Calculated properties

compound & symmetry & case & functional & remark & result \\
\hline
gaseous bis(1-dimethylamino-2-methyl-2-propoxo)germanium (Ge(dmamp)2) & - & Ge atom (bonded to 2 O and N), isolated molecule & HSE06 ΔSCF on r2SCAN+rVV10 geometries & a 3p hole stands in for the 3d one & germanium 3d5/2 ionisation energy referred to the vacuum level and calibrated against one measured line 34.88 eV; ΔBE(Ge 3d5/2) vs. gas-phase GeH₄ (reference Ge bonded to 4 H) -1.97 eV \\
Si & - & carbon–carbon complex (C_Si–Cᵢ), charge -1, spin 1/2, about C2v symmetry, nucleus: Si with 4 Si at 2.34 to 2.35 Å, 4.43 Å from the atom with the most spin, mean of 4 alike & r2SCAN on HSE06 geometries & the isotropic part lacks core polarization & Si-29 contact hyperfine constant -6.85 MHz; A_dip(²⁹Si) (A∥ = A_iso + 2A_dip) -1.37 MHz \\
MgO & Fm-3m & P on Mg's site, charge +1, no free-carrier scattering, 1e20 defects/cm³ & HSE06 (partly with r2SCAN force constants) + T-matrix and Boltzmann transport & the same calculation in r2SCAN missed its lab check on dopants that give free carriers; the defect's scattering is probably a little low & phonon thermal conductivity at 300 K with defect-induced force-constant changes but no mass difference 40.8 W/(m·K) \\
hexagonal InN & P6₃mc & Frank-Shockley partial with b = 1/6⟨20-23⟩, Burgers vector 1/6⟨2-203⟩, line along ⟨11-20⟩, fault plane (0001), lowest core structure found, dipole array with cores 15 Å apart & HSE06 on r2SCAN geometries & this method missed its lab check; the cell has little or no gap, so it may not be converged; bands overlap or are partly filled & energy of the highest occupied state above the bulk valence band maximum, taken over both cores, for a bulk band gap of 0.68 eV 1.50 eV; lowest unoccupied level relative to the bulk VBM (over both cores, bulk band gap 0.68 eV) 1.58 eV \\
single F-for-O substitution in a low-density model of amorphous InGaZnO₄ at 5.24 g/cm³ & - & at an O site originally bonded to Zn at 2.00 Å, In at 2.04 Å, In at 2.05 Å, Fermi level at the conduction band minimum, against ½F2 and ½O2 & r2SCAN meta-GGA & a learned potential made the glass; not checked against measurements; one site in one model & energy required to form the defect in charge state +1 -1.34 eV \\
[MoO₃(H₃SiO₄)₂(H₂O)]²⁻ anion in water & - & distorted octahedral, singlet, ligand bound by 2 O, protonated at O ×6; ligand, in any protonation state: silicate & ωB97M-V/SMD//B3LYP-D4 with no outer waters & - & HOMO energy -9.724 eV; orbital energy of the possibly diffuse LUMO 0.661 eV; continuum solvation free energy ΔG_solv -824.2 kJ mol⁻¹; dipole moment relative to the centre of mass 12.65 D \\
hexagonal Ti & P6₃/mmc & in tension along [10-10], other stresses relaxed & r2SCAN meta-GGA & in r2SCAN the structure is unstable, or nearly so, even before it's strained & tensile modulus at low strain 140 GPa \\
AlFI* → AlI* + F* on the Al-terminated Al₃Ti(110) surface & - & - & harmonic transition-state theory on rev-vdW-DF2 & this method missed its lab check on barriers & decadic logarithm of the forward rate coefficient in s⁻¹ at 200 °C 7.0; decadic logarithm of the forward rate coefficient in s⁻¹ at 300 °C 8.0; decadic logarithm of the forward rate coefficient in s⁻¹ at 400 °C 8.8; 300 °C reverse rate constant per site at unit coverages, log10(k/s⁻¹) 11.9 \\
gaseous Co(allyl)(CO)2 & - & name: (allyl)dicarbonylcobalt & binary-encounter-Bethe (BEB) theory on Hartree-Fock orbitals with an ωB97M-V threshold & not checked against measurements; its ionization threshold is unsure; Hartree-Fock's electronic state may differ from DFT's & 8 eV total electron ionisation (EI) cross-section 0.301 Å²; 10 eV total electron ionisation (EI) cross-section 0.825 Å²; 12 eV total electron ionisation (EI) cross-section 1.35 Å²; 15 eV total electron ionisation (EI) cross-section 2.45 Å²; 20 eV total electron ionisation (EI) cross-section 4.92 Å²; 30 eV total electron ionisation (EI) cross-section 9.57 Å² \\
a-In–Ga–Zn–O with cation ratio In:Ga:Zn = 4:1:1 & - & O atom (bonded to 2 In, 1 Ga and 1 Zn; to 3 In and 1 Zn without the defect; 1.79 Å from the defect) at interstitial H (charge -1; as a hydroxyl; nearest metals In at 2.4 Å, Zn at 2.5 Å, In at 2.5 Å, In at 2.8 Å and In at 2.9 Å) & r2SCAN meta-GGA & not checked against measurements; a learned potential made the glass; metals trap two of the electrons, and in HSE06 such forms are almost never as stable as charge +1; includes a lasting rearrangement of the glass; without the cell's charged background, about 0.2 eV higher per unit of positive charge; with the core hole its sign may differ & initial-state O 1s core-level shift (CLS) from the mean O binding energy in the defect-free film -0.17 eV; initial-state O 1s core-level binding energy shift relative to the same atom in the defect-free structure -0.22 eV \\
gaseous CHFClI & - & name: chlorofluoroiodomethane & ωB97X-D3(BJ) & - & zero-point energy 0.569 eV; harmonic frequency of the softest vibrational mode 198 cm-1; maximum harmonic vibrational wavenumber 3179 cm-1 \\
aqueous-phase Si–O bond scission by HF + H₃O⁺ in the SiO₂ model cluster Si(OH)F₂-OSiH₃ & - & 3 further explicit waters, etchant at 1 mol/L, its parts already together, associative path & r2SCAN-D4/SMD//B3LYP-D4 & this method missed its lab check; the change with temperature is unreliable & log10 of the per-bond transition state theory rate in s⁻¹ at 80 °C with 1 M preformed etchant complex 4.8 \\
the gas-phase dissociative electron attachment e⁻ + B(OiPr) → B⁻ + OiPr & - & - & ωB97M-V//ωB97X-D3(BJ) & not checked against measurements & thermodynamic threshold (T = 0 K) 6.08 eV \\
wurtzite AlN doped with 25% Sc on the cation sites & - & (0001) film at +3% biaxial strain, one quasi-random Al36Sc12N48 cell, single domain & DFT-LDA & not checked against measurements & piezoelectric coefficient e33 3.68 C m⁻²; piezoelectric coefficient e31 -0.76 C m⁻²; piezoelectric coefficient e15 -0.11 C m⁻²; effective e31 of a clamped film -4.11 C m⁻² \\
the reaction Ru(cymene)(chd)* → Ru(cymene)* + chd* on Ru(0001) precovered with 0.6 cymene per nm² & - & 1.59 nm² cell, chd: 1,3-cyclohexadiene, cymene: p-cymene & harmonic transition-state theory on RPBE//rev-vdW-DF2 & DFT didn't follow the whole path; the saddle is mainly another motion than the bond's breaking; may be too fast, as any rise to the separated fragments isn't counted; the reactant is unbound in this method, so this means little & decadic logarithm of the forward rate coefficient in s⁻¹ at 200 °C -27.5; decadic logarithm of the forward rate coefficient in s⁻¹ at 300 °C -20.3; decadic logarithm of the forward rate coefficient in s⁻¹ at 400 °C -15.1 \\
V-substituted orthorhombic Pca2_1 ZrO₂ (V on 12.5% of cation sites) compensated by vacancies on 3.12% of cation sites & - & stress-free, one quasi-random Zr27V4O64 cell, single domain, axis 1 the long one and 3 along the polarization as counted from fluorite & HSE06 hybrid DFT & not checked against measurements; the polar phase is strongly distorted & effective piezoelectric coefficient d33,f of a clamped film along c -7.54 pm/V \\